r2SCAN run on BaIn4P2 (barium indium phosphide) [C2/m, no. 12] finished: formation energy = -0.34 eV per atom
HSE06 run on Sn8TeSe7 [Cm, no. 8] finished: calculated band gap = 1.01 eV
HSE06 run on InGaAl3Sb5 [R3m], R3m order with 14% unlike pairs finished: calculated band gap = 0.87 eV
r2SCAN-L run on IrCoGe2Si2 [R-3m, no. 166] (remark: doubtful: it includes the strain energy of another functional's geometry) finished: formation energy = -0.17 eV per atom
AM05 run on Zn3GeS4 [Pmm2, no. 25] (remark: doubtful: it includes the strain energy of another functional's geometry) finished: formation energy = -0.50 eV per atom
r2SCAN run on Pd8Ga2Bi intermetallic [C2/m, no. 12] finished: density = 11.42 g/cm³, mean distance to the nearest neighbour = 2.543 Å, lattice constant a = 14.37 Å, lattice constant b = 4.000 Å, lattice constant c = 6.447 Å, β of the conventional cell = 109.7 °
PBEsol run on Mo4GaTe4Se4 [F-43m, no. 216], +1.5% biaxial strain in the (001) plane (remark: doubtful: the smearing may have much effect on the result) finished: spin polarisation near the Fermi level = -6.75 %, largest spin moment on one atom = 0.168 μB
HSE06 run on SrBi2O6 [P-31m], at 7.5 GPa finished: change in volume = -8.052 %
PBEsol run on ZrSi5N8 [I-4, no. 82] finished: density = 3.872 g/cm³, mean distance to the nearest neighbour = 1.759 Å, lattice constant a = 6.687 Å, lattice constant c = 6.592 Å, mean distance from the Zr site to its 4 nearest neighbours = 1.998 Å
r2SCAN run on BaAg2MnSe4 (barium silver manganese selenide) [I222, no. 23], on the lattice of BaAg2MnS4 finished: magnetic moment = 0.43 μB per atom
SevenNet-0 (machine-learned potential) run on MgMn2SeTe2 [Immm, no. 71] (remark: not the ground state) finished: shear modulus (Hill average) = 23.80 GPa, Young's modulus (Hill average) = 60.39 GPa, Poisson's ratio (Hill average) = 0.269, longitudinal speed of sound in a polycrystal = 3.713 km/s, transverse speed of sound in a polycrystal = 2.088 km/s, elastic Debye temperature = 240.7 K
r2SCAN run on CoNi7 intermetallic [Fm-3m, no. 225] finished: reflectance at 589 nm = 67.92 %, refractive index at 589 nm = 2.528, extinction coefficient at 589 nm = 4.368, refractive index at 193 nm = 1.501, extinction coefficient at 193 nm = 2.179